Relaxed structures from a DFT study of these cases:
- Ge on Ga's site with added H near the interface of SiO2 on the polar faces of GaN
- Ge on Ga's site near the interface of SiO2 on the polar faces of GaN

They can include metastable forms and reference structures, such as a clean host or a free molecule. Learned potentials proposed many of the starting structures, and made any amorphous part.

A periodic cell (Ga78GeH7N75O73Si33, charge +2), relaxed in r2SCAN:
267
Lattice="11.4786 0 0 -0.4415 11.4701 0 0.483 -0.349 25.1699" pbc="T T T"
N 2.301 8.857 0.439
N 8.461 7.208 0.508
N 4.592 11.125 0.6
N 9.383 4.189 0.704
N 3.221 5.744 0.724
N 0.118 6.489 0.719
N 5.41 8.02 0.689
N 6.248 4.889 0.751
N 10.709 9.569 0.831
N 7.722 10.366 0.846
N 1.887 0.468 0.851
N 10.315 1.196 0.908
N 7.196 1.933 0.896
N 1.009 3.477 0.854
N 4.104 2.732 0.968
Ga 8.016 5.439 1.247
Ga 10.253 7.741 1.242
Ga 4.068 9.361 1.194
Ga 3.716 0.891 1.334
Ga 1.878 7.073 1.253
Ga 7.204 8.558 1.3
Ga 1.029 10.097 1.307
Ga 6.756 0.12 1.369
Ga 8.976 2.437 1.425
Ga 2.76 4.006 1.43
Ga 11.122 4.748 1.352
Ga 4.997 6.211 1.359
Ga 0.563 1.71 1.492
Ga 5.876 3.189 1.51
Ga 9.456 10.898 1.483
N 4.083 9.331 3.216
N 6.748 0.126 3.346
N 3.674 0.899 3.335
N 11.148 4.728 3.325
N 8.066 5.502 3.251
N 4.987 6.264 3.321
N 1.897 7.051 3.26
N 10.253 7.78 3.25
N 7.199 8.547 3.268
N 1.022 10.073 3.285
N 0.583 1.682 3.425
N 8.948 2.442 3.39
N 5.862 3.19 3.435
N 2.764 3.985 3.378
N 9.42 10.851 3.419
Ga 9.376 4.243 3.948
Ga 6.328 4.99 3.936
Ga 3.211 5.775 3.929
Ga 0.118 6.525 3.893
Ga 8.507 7.266 3.914
Ga 5.418 8.075 3.861
Ga 2.345 8.82 3.919
Ga 10.743 9.546 3.934
Ga 7.638 10.327 3.947
Ga 4.54 11.091 3.942
Ga 1.909 0.379 3.954
Ga 10.286 1.176 4.01
Ga 7.188 1.904 3.996
Ga 4.078 2.683 3.991
Ga 0.996 3.477 3.988
N 1.893 0.373 5.925
N 7.165 1.919 5.947
N 0.998 3.461 5.936
N 9.371 4.244 5.915
N 6.325 4.988 5.904
N 3.249 5.765 5.918
N 0.13 6.518 5.893
N 8.502 7.28 5.903
N 5.44 8.084 5.856
N 2.353 8.816 5.916
N 10.752 9.557 5.904
N 7.638 10.335 5.926
N 4.541 11.092 5.933
N 10.281 1.166 5.97
N 4.068 2.695 5.964
Ga 5.04 6.294 6.397
Ga 8.933 2.45 6.525
Ga 5.848 3.213 6.539
Ga 2.746 3.991 6.546
Ga 11.143 4.723 6.521
Ga 1.907 7.025 6.497
Ga 10.27 7.795 6.516
Ga 7.198 8.564 6.518
Ga 4.114 9.315 6.529
Ga 9.421 10.823 6.529
Ga 6.752 0.135 6.556
Ga 3.643 0.892 6.551
Ga 0.59 1.663 6.55
Ga 8.063 5.506 6.573
Ga 1.016 10.076 6.575
N 6.754 0.141 8.529
N 3.633 0.882 8.518
N 0.586 1.62 8.519
N 8.902 2.447 8.463
N 5.808 3.242 8.502
N 2.662 3.953 8.514
N 11.121 4.701 8.481
N 5.168 6.432 8.458
H 4.15 6.458 8.482
N 1.918 7.015 8.46
N 10.231 7.808 8.486
N 7.176 8.579 8.546
N 9.434 10.795 8.492
N 8.008 5.511 8.553
N 4.166 9.272 8.572
N 1.033 10.059 8.572
Ga 10.245 1.157 9.015
Ga 0.076 6.52 9
Ga 7.148 1.955 9.133
Ga 4.033 2.704 9.092
Ga 9.348 4.207 9.128
Ga 4.547 11.152 9.149
Ga 0.891 3.38 9.202
Ga 8.51 7.269 9.207
Ge 5.516 8.132 9.213
Ga 2.323 8.766 9.192
Ga 10.744 9.541 9.222
Ga 7.687 10.387 9.18
Ga 1.899 0.376 9.25
Ga 6.277 4.949 9.256
Ga 2.733 5.587 9.418
N 10.215 1.174 10.891
N 0.228 6.507 10.867
N 3.964 2.754 10.973
N 7.104 1.96 11.082
N 9.332 4.2 11.065
N 5.476 8.06 11.131
N 2.369 8.776 11.136
N 7.732 10.369 11.12
N 4.527 11.149 11.126
N 0.868 3.409 11.227
N 6.193 4.955 11.242
N 3.165 5.731 11.21
N 8.496 7.265 11.169
N 1.92 0.4 11.301
N 10.78 9.473 11.264
Ga 4.103 9.362 11.527
Ga 11.076 4.83 11.618
Ga 6.798 0.169 11.726
Ga 0.405 1.545 11.748
Ga 8.908 2.408 11.672
Ga 10.339 7.582 11.698
Ga 9.531 10.905 11.697
Ga 3.736 1.041 11.789
Ga 5.701 3.106 11.758
Ga 8.005 5.444 11.777
Ga 2.674 3.916 11.884
Ga 1.841 7.016 11.89
Ga 7.297 8.626 11.892
Ga 4.907 6.243 11.955
Ga 1.075 10.041 11.953
O 10.588 6.058 13.036
O 10.972 0.342 13.183
O 4.872 2.037 13.221
O 8.912 1.96 13.424
H 2.666 3.828 13.396
H 1.586 6.94 13.383
O 6.183 11.278 13.448
O 8.155 5.307 13.557
O 4.81 6.443 13.747
O 7.356 8.907 13.679
O 1.47 9.785 13.681
Si 9.579 5.579 14.249
Si 9.817 0.923 14.262
Si 7.063 10.337 14.416
O 8.51 11.083 14.702
Si 4.962 2.426 14.839
O 6.05 3.651 14.858
O 10.145 4.232 14.904
O 3.157 8.084 14.879
Si 2.395 9.511 14.966
O 3.565 10.649 14.953
Si 3.941 6.688 15.11
O 2.854 5.472 15.259
O 9.625 6.827 15.269
O 3.51 2.902 15.355
O 10.575 1.683 15.46
O 0.983 3.515 15.649
O 5.459 1.198 15.745
O 6.107 10.233 15.726
Si 10.896 3.215 15.919
Si 2.493 4.034 15.926
O 7.38 5.85 16.016
Si 4.744 11.082 15.996
Si 6.777 4.326 16.158
O 1.557 9.579 16.323
Si 8.524 6.957 16.442
O 4.797 6.797 16.51
O 8.203 8.538 16.64
O 7.904 3.301 16.68
O 10.517 9.878 16.846
O 5.615 4.457 17.283
O 10.348 3.384 17.444
O 2.598 4.168 17.502
Si 0.501 9.598 17.526
Si 9.04 9.66 17.487
O 4.223 10.809 17.493
O 8.127 10.985 17.66
Si 5.272 5.951 17.845
O 9.125 6.483 17.863
Si 8.819 3.216 18.031
O 0.529 8.164 18.297
O 0.912 10.796 18.551
O 6.608 6.448 18.662
O 8.587 1.829 18.801
Si 2.749 4.889 18.925
O 4.06 5.851 18.898
Si 4.887 -0.174 19.029
Si 8.022 0.327 18.974
O 9.394 9.209 19.008
O 6.431 0.28 19.117
O 8.346 4.373 19.07
Si 8.137 5.982 19.055
O 1.46 5.812 19.236
O 4 1.159 19.292
Si 0.991 7.315 19.604
O 2.937 3.666 19.938
O 4.05 10.046 20.008
Si 1.203 -0.123 20.078
O 2.262 8.074 20.25
O 1.642 1.424 20.276
Si 3.129 2.108 20.288
O 8.16 11.098 20.323
Si 9.437 10.115 20.363
O 8.596 6.627 20.453
O 10.71 11.096 20.515
O 11.227 7.162 20.654
Si 2.884 9.396 20.944
O 1.716 10.507 21.072
Si 9.763 7.377 21.293
O 9.451 8.959 21.481
O 3.945 2.203 21.68
O 5.357 0.049 22.313
O 3.255 8.945 22.472
Si 4.832 1.48 22.799
O 9.665 6.755 22.816
O 5.735 8.961 23.41
O 4.923 4.47 23.512
O 11.068 4.583 23.545
O 1.126 7.645 23.507
O 6.047 2.235 23.582
O 9.768 2.222 23.628
O 8.369 4.425 23.647
O 2.327 5.033 23.571
O 1.125 1.197 23.738
O 6.973 6.557 23.654
O 7.794 -0.244 23.807
O 4.273 6.912 23.805
O 8.316 8.63 23.845
Si 2.29 8.703 23.767
O 9.922 10.645 23.834
Ga 5.607 10.705 23.752
Ga 0.763 5.898 23.911
Si 8.531 7.042 23.929
O 1.628 10.195 23.885
O 3.71 1.016 23.954
Si 9.796 3.764 24.043
Ga 6.608 4.001 23.952
Ga 10.859 0.891 24.089
Si 3.777 5.382 24.086
Si 5.737 7.557 24.079
Si 8.45 10.168 24.237
Si 2.313 0.276 24.252
H 7.651 1.552 25.039
H 1.504 3.075 24.999
H 11.138 9.342 24.983
H 4.666 2.408 25.121

A periodic cell (Ga78GeH7N75O73Si33, charge +2), relaxed in r2SCAN:
267
Lattice="11.4786 0 0 -0.4415 11.4701 0 0.483 -0.349 25.1699" pbc="T T T"
N 2.293 8.846 0.432
N 8.452 7.195 0.508
N 4.587 11.113 0.599
N 9.375 4.176 0.7
N 6.241 4.873 0.742
N 3.212 5.73 0.708
N 0.111 6.477 0.707
N 5.402 8.007 0.683
N 1.881 0.458 0.849
N 1.001 3.464 0.847
N 10.701 9.561 0.826
N 10.307 1.183 0.909
N 7.19 1.921 0.903
N 7.714 10.35 0.852
N 4.103 2.719 0.968
Ga 8.006 5.423 1.244
Ga 1.872 7.06 1.243
Ga 10.248 7.731 1.229
Ga 4.061 9.348 1.189
Ga 3.711 0.878 1.331
Ga 11.115 4.737 1.344
Ga 4.987 6.193 1.346
Ga 7.191 8.542 1.303
Ga 1.021 10.087 1.302
Ga 6.749 0.108 1.37
Ga 8.971 2.426 1.426
Ga 2.754 3.993 1.42
Ga 0.557 1.699 1.491
Ga 5.872 3.181 1.517
Ga 9.448 10.886 1.486
N 8.05 5.48 3.248
N 1.889 7.043 3.245
N 10.249 7.774 3.236
N 4.075 9.319 3.21
N 3.672 0.884 3.333
N 11.138 4.72 3.316
N 4.972 6.24 3.3
N 7.18 8.525 3.279
N 1.011 10.067 3.281
N 6.745 0.114 3.352
N 0.576 1.671 3.423
N 8.945 2.429 3.393
N 5.861 3.182 3.444
N 2.757 3.97 3.365
N 9.409 10.84 3.425
Ga 9.37 4.231 3.946
Ga 3.2 5.762 3.923
Ga 0.112 6.517 3.883
Ga 8.511 7.241 3.889
Ga 5.386 8.038 3.856
Ga 2.335 8.812 3.909
Ga 10.736 9.536 3.932
Ga 7.63 10.309 3.945
Ga 4.537 11.075 3.942
Ga 1.906 0.371 3.951
Ga 10.283 1.166 4.013
Ga 7.186 1.894 3.999
Ga 4.072 2.672 3.986
Ga 0.99 3.47 3.98
Ga 6.307 4.99 3.955
N 5.385 8.025 5.85
N 1.897 0.372 5.923
N 0.989 3.458 5.924
N 9.367 4.233 5.913
N 6.295 4.997 5.927
N 3.211 5.752 5.891
N 0.117 6.519 5.876
N 8.515 7.243 5.873
N 2.341 8.824 5.898
N 10.741 9.555 5.907
N 7.627 10.288 5.947
N 4.551 11.078 5.941
N 10.283 1.153 5.979
N 7.172 1.902 5.956
N 4.07 2.681 5.954
Ga 7.162 8.475 6.393
Ga 0.6 1.668 6.545
Ga 8.94 2.445 6.528
Ga 5.847 3.207 6.531
Ga 2.741 3.98 6.538
Ga 11.143 4.727 6.516
Ga 4.961 6.254 6.515
Ga 1.893 7.032 6.488
Ga 10.267 7.789 6.517
Ga 4.102 9.3 6.524
Ga 9.411 10.812 6.53
Ga 6.762 0.117 6.553
Ga 3.651 0.883 6.55
Ga 8.051 5.487 6.572
Ga 1.01 10.079 6.569
N 1.919 7.046 8.429
N 7.045 8.342 8.442
N 3.67 0.875 8.518
N 0.654 1.685 8.518
N 8.926 2.455 8.473
N 5.827 3.251 8.494
N 2.724 4.005 8.491
N 11.138 4.72 8.472
N 4.962 6.289 8.545
N 10.241 7.821 8.488
H 7.045 9.357 8.496
N 9.484 10.847 8.506
N 6.785 0.151 8.551
N 8.023 5.511 8.554
N 4.169 9.271 8.566
N 1.026 10.091 8.567
Ga 10.346 1.247 9.021
Ga 0.143 6.526 8.996
Ga 7.15 2.023 9.141
Ga 4.044 2.719 9.07
Ga 9.378 4.227 9.131
Ga 1.926 0.396 9.246
Ga 0.985 3.477 9.189
Ga 6.269 4.979 9.249
Ga 3.163 5.752 9.185
Ga 8.545 7.251 9.21
Ge 5.359 7.965 9.207
Ga 2.309 8.781 9.159
Ga 10.761 9.544 9.243
Ga 4.565 11.136 9.171
Ga 7.854 10.848 9.403
N 10.239 1.188 10.902
N 0.217 6.537 10.861
N 3.985 2.765 10.952
N 7.122 1.98 11.09
N 9.352 4.22 11.07
N 3.212 5.772 11.101
N 5.473 8.061 11.122
N 2.375 8.8 11.105
N 4.542 11.16 11.144
N 0.896 3.446 11.215
N 6.21 4.968 11.248
N 8.501 7.292 11.165
N 7.761 10.435 11.215
N 1.933 0.417 11.3
N 10.793 9.492 11.281
Ga 4.106 9.366 11.517
Ga 11.101 4.859 11.614
Ga 0.445 1.595 11.733
Ga 8.929 2.433 11.683
Ga 10.353 7.597 11.708
Ga 6.771 0.226 11.802
Ga 3.741 1.069 11.785
Ga 5.706 3.135 11.753
Ga 2.712 4 11.806
Ga 8.012 5.458 11.777
Ga 1.879 6.999 11.805
Ga 9.598 10.932 11.784
Ga 7.282 8.631 11.875
Ga 1.104 10.046 11.947
Ga 4.892 6.239 11.966
O 10.602 6.079 13.044
O 10.995 0.378 13.219
O 4.886 2.041 13.211
H 2.759 3.942 13.325
H 1.658 6.932 13.309
O 8.903 1.952 13.427
O 6.609 -0.158 13.509
O 8.167 5.329 13.557
O 7.328 8.926 13.661
O 1.481 9.79 13.677
O 4.813 6.443 13.76
Si 9.815 0.936 14.284
Si 9.59 5.595 14.252
Si 7.06 10.341 14.435
O 8.52 11.077 14.697
Si 4.96 2.429 14.833
O 6.052 3.651 14.86
O 10.145 4.244 14.909
O 3.151 8.082 14.893
Si 2.396 9.512 14.967
O 3.572 10.644 14.957
Si 3.937 6.688 15.116
O 3.5 2.905 15.327
O 2.847 5.476 15.274
O 9.629 6.837 15.28
O 10.551 1.698 15.49
O 0.977 3.516 15.655
O 6.113 10.235 15.75
O 5.447 1.204 15.75
Si 10.89 3.232 15.933
Si 2.491 4.031 15.925
O 7.382 5.849 16.019
Si 4.744 11.086 16.003
Si 6.777 4.326 16.161
O 1.548 9.592 16.318
Si 8.523 6.957 16.45
O 4.795 6.798 16.517
O 8.198 8.539 16.644
O 7.902 3.3 16.686
O 10.51 9.881 16.848
O 5.614 4.457 17.285
O 10.343 3.405 17.458
O 2.61 4.143 17.503
Si 0.496 9.602 17.524
Si 9.034 9.661 17.493
O 4.218 10.814 17.499
O 8.123 10.987 17.666
Si 5.267 5.95 17.849
O 9.119 6.484 17.872
Si 8.814 3.22 18.04
O 0.525 8.166 18.293
O 0.906 10.799 18.551
O 6.601 6.449 18.668
O 8.588 1.83 18.807
Si 2.743 4.88 18.921
O 4.055 5.842 18.9
Si 4.883 -0.172 19.034
Si 8.019 0.329 18.981
O 9.388 9.207 19.012
O 6.427 0.284 19.124
O 8.335 4.374 19.079
Si 8.129 5.984 19.063
O 1.454 5.809 19.215
O 3.995 1.161 19.297
Si 0.987 7.311 19.596
O 2.921 3.665 19.947
O 4.043 10.046 20.009
Si 1.197 -0.126 20.08
O 2.259 8.066 20.244
O 1.637 1.42 20.284
Si 3.122 2.108 20.293
O 8.155 11.095 20.328
Si 9.432 10.113 20.368
O 8.588 6.629 20.46
O 10.703 11.098 20.516
O 11.224 7.154 20.647
Si 2.878 9.389 20.94
O 1.706 10.496 21.071
Si 9.762 7.374 21.294
O 9.454 8.956 21.484
O 3.94 2.2 21.684
O 5.353 0.042 22.311
O 3.249 8.938 22.469
Si 4.825 1.471 22.8
O 9.665 6.749 22.818
O 5.729 8.952 23.405
O 4.92 4.462 23.498
O 11.062 4.568 23.54
O 1.119 7.634 23.5
O 6.039 2.224 23.586
O 9.758 2.208 23.627
O 8.364 4.415 23.64
O 2.321 5.024 23.552
O 6.967 6.547 23.648
O 1.117 1.186 23.737
O 7.788 -0.255 23.814
O 4.268 6.902 23.796
O 8.309 8.618 23.846
Si 2.282 8.693 23.763
O 9.914 10.633 23.837
Ga 5.601 10.695 23.75
Ga 6.602 3.99 23.948
Ga 0.757 5.885 23.9
Si 8.525 7.03 23.928
O 1.619 10.184 23.882
O 3.703 1.004 23.953
Si 9.788 3.751 24.038
Ga 10.851 0.879 24.089
Si 3.771 5.371 24.072
Si 5.73 7.547 24.072
Si 2.306 0.265 24.25
Si 8.443 10.155 24.242
H 7.642 1.542 25.045
H 1.493 3.058 24.992
H 11.128 9.341 24.979
H 4.676 2.394 25.121

A periodic cell (Ga78GeH7N75O73Si33, charge +3, net moment 1 μB), relaxed in r2SCAN:
267
Lattice="11.4786 0 0 -0.4415 11.4701 0 0.483 -0.349 25.1699" pbc="T T T"
N 2.318 8.852 0.41
N 8.488 7.219 0.528
N 4.603 11.128 0.585
N 9.409 4.2 0.717
N 3.253 5.737 0.715
N 0.153 6.482 0.687
N 5.417 8.035 0.664
N 1.892 0.458 0.834
N 1.038 3.463 0.835
N 6.298 4.96 0.79
N 10.72 9.572 0.82
N 7.729 10.378 0.84
N 10.327 1.183 0.887
N 7.206 1.948 0.854
N 4.122 2.729 0.903
Ga 1.901 7.073 1.25
Ga 10.301 7.745 1.227
Ga 4.073 9.37 1.205
Ga 3.719 0.893 1.324
Ga 11.172 4.746 1.339
Ga 8.078 5.462 1.316
Ga 7.207 8.581 1.302
Ga 1.04 10.089 1.312
Ga 6.765 0.137 1.369
Ga 8.993 2.424 1.404
Ga 2.782 3.995 1.433
Ga 4.997 6.255 1.392
Ga 0.571 1.704 1.488
Ga 5.889 3.206 1.452
Ga 9.466 10.894 1.49
N 1.916 7.056 3.243
N 10.292 7.79 3.221
N 4.103 9.331 3.211
N 6.758 0.14 3.334
N 3.689 0.903 3.311
N 11.197 4.731 3.296
N 8.089 5.508 3.328
N 4.985 6.284 3.319
N 7.189 8.565 3.259
N 1.041 10.078 3.277
N 0.595 1.683 3.412
N 8.963 2.42 3.36
N 5.875 3.195 3.381
N 2.793 3.985 3.364
N 9.43 10.845 3.417
Ga 9.456 4.19 3.882
Ga 6.275 4.988 3.911
Ga 0.143 6.531 3.898
Ga 8.544 7.344 3.861
Ga 5.422 8.075 3.916
Ga 2.361 8.825 3.929
Ga 10.768 9.556 3.946
Ga 4.551 11.096 3.949
Ga 1.926 0.385 3.959
Ga 10.307 1.165 4.021
Ga 7.197 1.916 3.992
Ga 4.1 2.68 3.993
Ga 1.031 3.47 3.995
Ga 3.216 5.779 3.954
Ga 7.644 10.343 3.965
N 1.908 0.387 5.917
N 7.18 1.931 5.937
N 1.019 3.464 5.928
N 9.437 4.205 5.86
N 6.308 5.008 5.906
N 3.249 5.766 5.91
N 0.137 6.525 5.877
N 8.532 7.334 5.861
N 5.439 8.054 5.897
N 2.365 8.831 5.901
N 10.764 9.562 5.904
N 7.642 10.329 5.933
N 4.555 11.093 5.924
N 10.297 1.165 5.97
N 4.101 2.7 5.95
Ga 8.123 5.511 5.993
Ga 8.946 2.436 6.544
Ga 11.187 4.736 6.542
Ga 1.916 7.043 6.514
Ga 10.303 7.803 6.55
Ga 6.76 0.141 6.571
Ga 3.66 0.898 6.56
Ga 0.607 1.674 6.574
Ga 5.87 3.215 6.578
Ga 2.768 3.99 6.567
Ga 4.994 6.288 6.568
Ga 7.186 8.564 6.56
Ga 4.121 9.318 6.557
Ga 1.03 10.091 6.584
Ga 9.429 10.822 6.551
H 7.644 5.567 7.87
N 1.918 7.045 8.442
N 6.764 0.149 8.53
N 3.648 0.885 8.513
N 0.61 1.668 8.53
N 8.914 2.457 8.467
N 5.835 3.254 8.526
N 2.725 4.012 8.509
N 11.13 4.716 8.481
N 10.24 7.8 8.501
N 9.431 10.801 8.502
N 5.01 6.322 8.578
N 7.145 8.54 8.564
N 4.175 9.271 8.57
N 1.029 10.086 8.564
N 7.977 5.513 8.828
Ga 10.272 1.171 9.033
Ga 0.144 6.519 9.031
Ga 4.04 2.712 9.094
Ga 7.159 1.961 9.164
Ga 0.974 3.456 9.215
Ga 9.395 4.185 9.176
Ga 3.177 5.772 9.207
Ge 5.456 8.033 9.226
Ga 2.322 8.782 9.174
Ga 10.753 9.546 9.237
Ga 7.675 10.377 9.195
Ga 4.556 11.146 9.159
Ga 1.907 0.397 9.257
Ga 8.53 7.33 9.292
Ga 6.17 4.943 9.415
N 10.225 1.189 10.904
N 0.214 6.524 10.889
N 3.985 2.754 10.971
N 7.115 1.966 11.103
N 9.35 4.209 11.102
N 3.216 5.766 11.116
N 5.476 8.056 11.149
N 2.371 8.796 11.111
N 7.736 10.372 11.129
N 4.532 11.156 11.126
N 0.891 3.432 11.232
N 8.508 7.28 11.229
N 1.922 0.409 11.301
N 10.782 9.486 11.263
N 6.184 4.944 11.36
Ga 4.107 9.364 11.519
Ga 6.801 0.17 11.736
Ga 0.421 1.57 11.746
Ga 8.916 2.414 11.704
Ga 11.101 4.848 11.653
Ga 10.357 7.595 11.744
Ga 9.538 10.916 11.71
Ga 3.736 1.049 11.79
Ga 5.701 3.092 11.815
Ga 2.71 3.989 11.819
Ga 8.011 5.449 11.828
Ga 1.881 6.998 11.821
Ga 7.283 8.633 11.913
Ga 1.081 10.041 11.94
Ga 4.875 6.253 12.017
O 10.61 6.068 13.082
O 10.956 0.338 13.198
O 4.859 2.021 13.238
H 2.763 3.948 13.339
H 1.677 6.927 13.327
O 8.9 1.956 13.448
O 6.174 11.278 13.456
O 8.17 5.314 13.602
O 7.352 8.909 13.696
O 1.449 9.753 13.666
O 4.786 6.499 13.801
Si 9.805 0.913 14.282
Si 9.595 5.584 14.288
Si 7.048 10.336 14.428
O 8.489 11.084 14.733
Si 4.939 2.416 14.854
O 6.028 3.64 14.881
O 10.141 4.227 14.938
O 3.535 10.64 14.939
O 3.087 8.078 14.984
Si 2.35 9.514 14.971
Si 3.905 6.698 15.159
O 2.836 5.465 15.287
O 9.62 6.821 15.323
O 3.485 2.891 15.361
O 10.561 1.669 15.486
O 0.969 3.495 15.673
O 6.076 10.22 15.725
O 5.429 1.185 15.761
Si 10.883 3.2 15.944
Si 2.475 4.024 15.936
Si 4.713 11.067 15.982
O 7.355 5.835 16.053
Si 6.754 4.311 16.183
O 1.477 9.659 16.303
Si 8.495 6.942 16.473
O 4.77 6.79 16.559
O 7.882 3.286 16.705
O 8.136 8.515 16.662
O 10.429 9.88 16.845
O 5.593 4.441 17.313
O 10.332 3.366 17.471
O 2.584 4.157 17.517
Si 0.421 9.605 17.496
Si 8.957 9.653 17.494
O 4.186 10.786 17.482
O 8.03 10.967 17.679
Si 5.251 5.934 17.878
O 9.094 6.486 17.905
Si 8.803 3.2 18.049
O 0.484 8.16 18.248
O 0.815 10.771 18.563
O 6.58 6.422 18.715
O 8.568 1.813 18.824
Si 2.708 4.906 18.923
O 4.039 5.834 18.939
Si 4.816 -0.131 18.99
Si 7.945 0.335 18.981
O 9.327 9.206 19.017
O 6.348 0.357 19.121
O 8.333 4.353 19.097
Si 8.112 5.96 19.086
O 3.885 1.188 19.206
O 1.432 5.846 19.227
Si 0.951 7.348 19.57
O 2.839 3.685 19.959
O 3.988 10.133 20.035
Si 1.091 -0.125 20.066
O 1.489 1.441 20.181
Si 2.973 2.105 20.187
O 2.203 8.134 20.234
O 8.055 11.08 20.333
Si 9.339 10.109 20.369
O 8.573 6.584 20.503
O 10.615 11.086 20.547
O 11.196 7.211 20.634
Si 2.814 9.452 20.93
O 1.648 10.569 21.085
Si 9.738 7.389 21.285
O 9.357 8.952 21.492
O 3.726 2.083 21.627
O 5.498 0.098 22.278
O 3.225 9.015 22.469
Si 4.669 1.4 22.679
O 9.718 6.792 22.837
O 5.882 2.288 23.37
O 5.7 8.948 23.363
O 11.146 4.525 23.541
O 1.179 7.58 23.457
O 4.995 4.337 23.589
O 8.484 4.501 23.612
O 2.387 4.945 23.56
O 1.113 1.188 23.721
O 9.744 2.218 23.666
O 6.998 6.511 23.674
O 4.36 6.803 23.728
O 7.781 -0.252 23.802
Si 2.263 8.703 23.751
O 9.906 10.623 23.808
Ga 5.598 10.687 23.772
O 3.695 0.856 23.887
Ga 0.828 5.85 23.889
O 8.245 8.61 23.868
O 1.511 10.147 23.896
Ga 6.74 4.482 24.007
Si 8.592 7.046 23.953
Ga 10.847 0.87 24.071
Si 9.855 3.76 24.059
Si 3.815 5.315 24.1
Si 5.744 7.566 24.07
Si 2.256 0.221 24.244
Si 8.44 10.161 24.234
H 7.706 1.554 24.999
H 1.533 3.057 24.981
H 11.154 9.36 24.975
H 4.66 2.415 25.056
